Formula & Case & Method & Remark & Molecular adsorption energy (negative if bound) [eV] \\
\hline
clean TiN (100) facet & bis(ethylcyclopentadienyl)ruthenium adsorbed on a full inhibitor layer of octylphosphonic acid (bound by OctPO3H2 → PC8H18O3* + ½ H2; 5.0 per nm²), less one molecule per cell,, slab cell with a surface area of 1.78 nm² & r2SCAN+rVV10 & not checked against measurements; its electronic state is in doubt & -0.59 \\
OH-terminated amorphous HfO$_{2}$ (6.7 OH nm⁻²) & HfCl4 adsorbed on a full inhibitor layer of pinacolborane (bound by HBpin + H* → BC6H12O2* + H2; 3.3 per nm²), slab cell with a surface area of 1.19 nm² & ωB97M-V//r2SCAN+rVV10 & not checked against measurements; one patch of a glass that a learned potential made & -0.50 \\
clean W(110) & HfCl4 adsorbed on a full inhibitor layer of (tert-butyl)(dimethylamino)dimethylsilane (bound by SiMe2(tBu)(NMe2) → SiC8H20N* + ½ H2; 2.0 per nm²), less one molecule per cell,, slab cell with a surface area of 1.48 nm² & optB88-vdW//r2SCAN+rVV10 & not checked against measurements & -3.09 \\
clean Cu(111) & dicarbonyl(cyclopentadienyl)cobalt adsorbed on a full inhibitor layer of acetic acid (bound by AcOH → C2H3O2* + ½ H2; 6.7 per nm²), less one molecule per cell,, slab cell with a surface area of 1.48 nm² & rev-vdW-DF2//r2SCAN+rVV10 & not checked against measurements & -0.55 \\
clean Ru(0001) & dicobalt hexacarbonyl tert-butylacetylene adsorbed on a full inhibitor layer of (dimethylamino)trimethylsilane (bound by SiMe3(NMe2) → SiC5H14N* + ½ H2; 1.9 per nm²), slab cell with a surface area of 1.57 nm² & optB88-vdW//r2SCAN+rVV10 & not checked against measurements; it binds more strongly between the inhibitors & -0.82 \\
amorphous SiO2 with 4.1 OH per nm² & bis(ethylcyclopentadienyl)ruthenium adsorbed on a full inhibitor layer of octylphosphonic acid (bound by OctPO3H2 + OH* → PC8H18O3* + H2O; 4.1 per nm²), less one molecule per cell,, 1.45 nm² cell & rev-vdW-DF2//r2SCAN+rVV10 & not checked against measurements; one patch of a glass that a learned potential made; the reference layer relaxed to a lower form; the slab has a lower form & -0.69 \\